According to PET-OMAD-S (machine-learned potential), NbRbS3 [#38] has a lowest ω_opt(Γ) (< 0 if imaginary) of 83.07 cm⁻¹.

According to HSE06+D3(BJ), ordered Zr0.25Ti0.75S2 [#166] has a lowest ω_opt(Γ) (< 0 if imaginary) of 52.51 cm⁻¹.

At the DFT-HSE06 level, ZnCu2Sc [#123] shows a lowest ω_opt(Γ) (< 0 if imaginary) of 131.7 cm⁻¹.

According to DFT-PBEsol, Bi2GdO4Cl [#123] (-3% biaxial strain in the (001) plane) has a lowest ω_opt(Γ) (< 0 if imaginary) of 60.66 cm⁻¹.

According to PET-OMAD-S (machine-learned potential), AlIn4NSb4 [#160] has a lowest ω_opt(Γ) (< 0 if imaginary) of 24.79 cm⁻¹.

At the PET-OMat-S (machine-learned potential) level, PbGa3Co4 [#123] shows a lowest ω_opt(Γ) (< 0 if imaginary) of 38.26 cm⁻¹.

At the PET-OMat-S (machine-learned potential) level, Hf2Rh6C [Fm-3m] shows a lowest ω_opt(Γ) (< 0 if imaginary) of 91.21 cm⁻¹.

At the rVV10 level, C12H12N2Te2 [P-1] (at 4 GPa) shows a lowest ω_opt(Γ) (< 0 if imaginary) of 53.69 cm⁻¹.

At the PET-OMat-S (machine-learned potential) level, Hf3ScAs2 [P-4m2] shows a lowest ω_opt(Γ) (< 0 if imaginary) of 72.83 cm⁻¹.

According to MACE-MPA-0 (machine-learned potential), Na2SiSe3 [P21/c] has a lowest ω_opt(Γ) (< 0 if imaginary) of 36.15 cm⁻¹.

At the PET-OMat-S+D3(BJ) (machine-learned potential) level, Al3TeSe2 [#12] shows a lowest ω_opt(Γ) (< 0 if imaginary) of 47.07 cm⁻¹.

At the rVV10 level, C7H13Cl2N [P212121] shows a lowest ω_opt(Γ) (< 0 if imaginary) of 30.38 cm⁻¹.

According to PET-OMat-S (machine-learned potential), Fe3Cd2Ge [#166] has a lowest ω_opt(Γ) (< 0 if imaginary) of 100.2 cm⁻¹.

According to DFT-PBEsol, AlB2-type magnesium diboride [#191] has a lowest ω_opt(Γ) (< 0 if imaginary) of 339.2 cm⁻¹.

At the SevenNet-0 (machine-learned potential) level, BaCaZn4As4 [Cmmm] shows a lowest ω_opt(Γ) (< 0 if imaginary) of -52.96 cm⁻¹.

At the PET-OMat-S (machine-learned potential) level, CoAg2AuIn2 [P3m1] shows a lowest ω_opt(Γ) (< 0 if imaginary) of 49.10 cm⁻¹.